[a mean-field microkinetic model on RPBE//rev-vdW-DF2 (worse than guessing on published processes)] Mo5Si3 thermal ALD with alternating MoI4 and Si3H8 pulses, MoI4 first, on Si-terminated Mo5Si3(110), doses: 10 Pa for 2 s then 100 Pa for 10 s, with 5 s purges (remark: this model missed its lab check; growth from the precursor alone may be false; some by-products' volatility is assumed; unlimited, CVD-like growth from an endless supply of gas, off the film's composition): net number of Mo atoms deposited per unit area per cycle at 400 °C = 4.1 atoms/nm², net number of Si atoms deposited per unit area per cycle at 400 °C = 8.3 atoms/nm²
[a mean-field microkinetic model on RPBE//rev-vdW-DF2 (worse than guessing on published processes)] Cp2MoCl2/H2O thermal ALD process for Mo on a Mo(110) surface, doses: 10 Pa for 2 s then 100 Pa for 10 s, with 5 s purges (remark: this model missed its lab check; the precursor already loosens a ligand as it lands; the model has no sink for the precursor's carbon, so any that stays limits growth; saturation is unsure, as dense layers rebuild the surface; no growth of Mo, with solid C favoured; that may be false, as this functional puts deposition too far uphill): net number of Mo atoms deposited per unit area per cycle at 100 °C = 0.00 atoms/nm², net number of Mo atoms deposited per unit area per cycle at 200 °C = 0.00 atoms/nm², net number of Mo atoms deposited per unit area per cycle at 300 °C = 0.00 atoms/nm²
[a mean-field microkinetic model on rev-vdW-DF2 (worse than guessing on published processes)] thermal ALD of Mo2N on Mo/N-terminated β-Mo2N(001) from MoO2Br2, then H2, then NH3, doses: 10 Pa for 2 s then 100 Pa for 10 s then 100 Pa for 10 s, with 5 s purges (remark: this model missed its lab check; the model lacks some of a nitride's states, so a lack of growth may be false; saturation is unsure, as dense layers rebuild the surface; no growth of Mo2N; that may be false, as this functional puts deposition too far uphill): net number of Mo atoms deposited per unit area per cycle at 100 °C = 0.00 atoms/nm², net number of N atoms deposited per unit area per cycle at 100 °C = 0.00 atoms/nm², net number of Mo atoms deposited per unit area per cycle at 200 °C = 0.00 atoms/nm², net number of N atoms deposited per unit area per cycle at 200 °C = 0.00 atoms/nm², net number of Mo atoms deposited per unit area per cycle at 300 °C = 0.021 atoms/nm², net number of N atoms deposited per unit area per cycle at 300 °C = 0.021 atoms/nm²